Calculated properties

Experimentally, CuCr2Te4 (spinel, Fd-3m) has an ordered moment of 3.1118 μB (for Cr, 4.2 K, B site).
Task: estimate the DFT (PBEsol) result for CuCr2Te4 in Fd-3m (spins parallel).
Answer: electronic DOS in a window of about ±0.4 eV centered on the Fermi energy 0.294 states/eV per atom, spin polarisation near the Fermi level 42.33 % and highest spin magnetic moment among all atomic sites 2.843 μ_B

Q: What does PBEsol+SOC give for rhombohedral Mn-Fe-Al compound MnFe2Al4 in R-3m (at 5 GPa) (remark: doubtful)?
A: The electronic DOS in a window of about ±0.4 eV centered on the Fermi energy is 0.438 states/eV per atom, the highest spin magnetic moment among all atomic sites is 2.741 μ_B and the maximum absolute local orbital moment is 0.033 μ_B.

Q: What does MVS give for trigonal Ag-Ni-Cu compound AgNi3Cu2 in P-3m1?
A: The electronic DOS in a window of about ±0.4 eV centered on the Fermi energy is 1.056 states/eV per atom, the spin polarisation near the Fermi level is -70.02 % and the highest spin magnetic moment among all atomic sites is 0.581 μ_B.

Task: estimate the hybrid DFT (HSE06) result for triclinic ordered Zr0.5Ti0.5Si2 in P-1 (+3% shear strain between [100] and [010]).
Answer: electronic DOS in a window of about ±0.4 eV centered on the Fermi energy 0.219 states/eV per atom

Task: estimate the DFT-LDA result for GaBiTe2 in P-1.
Answer: electronic DOS in a window of about ±0.4 eV centered on the Fermi energy 0.352 states/eV per atom

Task: estimate the DFT (r2SCAN) result for monoclinic Au-Ag-Sn compound Au8AgSn2 in C2/m (-1.5% uniaxial strain along [100]).
Answer: electronic DOS in a window of about ±0.4 eV centered on the Fermi energy 0.279 states/eV per atom

Q: What does hybrid DFT (HSE06) give for orthorhombic Fe-Ir-Zn compound Fe2IrZn in Cmmm (spins 120° spiral)?
A: The electronic DOS in a window of about ±0.4 eV centered on the Fermi energy is 0.321 states/eV per atom and the highest spin magnetic moment among all atomic sites is 3.185 μ_B.

Q: What does DFT-LDA give for trigonal tungsten molybdenum oxide WMo2O8 in P-3m1 (+1% biaxial strain in the (001) plane)?
A: The electronic DOS in a window of about ±0.4 eV centered on the Fermi energy is 0.290 states/eV per atom.

Q: What does v2-sregTM give for trigonal ordered WVS0.5Te3.5 in P3m1?
A: The electronic DOS in a window of about ±0.4 eV centered on the Fermi energy is 0.381 states/eV per atom, the spin polarisation near the Fermi level is 4.90 % and the highest spin magnetic moment among all atomic sites is 1.064 μ_B.

In experiments on Mn2N (Pbcn), the ordered moment is 1.6 μB (orthorhombic, for Mn, 120 K).
Task: estimate the OFR2 result for ζ-Mn2N.
Answer: electronic DOS in a window of about ±0.4 eV centered on the Fermi energy 0.600 states/eV per atom, spin polarisation near the Fermi level 1.83 % and highest spin magnetic moment among all atomic sites 2.387 μ_B

Task: estimate the rev-vdW-DF2 result for monoclinic zirconium tin telluride ZrSn3Te8 in Cm.
Answer: electronic DOS in a window of about ±0.4 eV centered on the Fermi energy 0.593 states/eV per atom

Q: What does vdW-DF2 give for monoclinic Ag-Rh-Ir-Al compound Ag3Rh3Ir6Al4 in Cm (on the lattice of Ag3Rh3Co6Al4)?
A: The electronic DOS in a window of about ±0.4 eV centered on the Fermi energy is 0.761 states/eV per atom.

Task: estimate the DFT (PBEsol) result for rhombohedral Mg-Y-Ni compound MgY2Ni9 in R3m.
Answer: electronic DOS in a window of about ±0.4 eV centered on the Fermi energy 1.019 states/eV per atom, spin polarisation near the Fermi level -15.41 %, Hill-averaged shear modulus GH 66.85 GPa, Young's modulus E in the Hill approximation 174.9 GPa, elastic constant C11 243.4 GPa and elastic constant C12 115.1 GPa

Q: What does HSE06+D3(BJ) give for tetragonal ordered SnTaTe0.25Se0.75 in I4mm (-1% biaxial strain in the (001) plane)?
A: The electronic DOS in a window of about ±0.4 eV centered on the Fermi energy is 0.427 states/eV per atom, the strain-induced change in total energy is 1.727 meV/atom and the mean in-plane normal stress in the tension-positive convention is -1.399 GPa.

Task: estimate the DFT (PBEsol) result for orthorhombic strontium lead vanadium oxide SrPb3V2O8 in Amm2.
Answer: electronic DOS in a window of about ±0.4 eV centered on the Fermi energy 0.281 states/eV per atom, spin polarisation near the Fermi level 77.21 % and highest spin magnetic moment among all atomic sites 0.837 μ_B

Q: What does rVV10 give for triclinic Sn2GeTeSe3 in P1 (P1 order with 46% unlike pairs)?
A: The electronic DOS in a window of about ±0.4 eV centered on the Fermi energy is 0.359 states/eV per atom.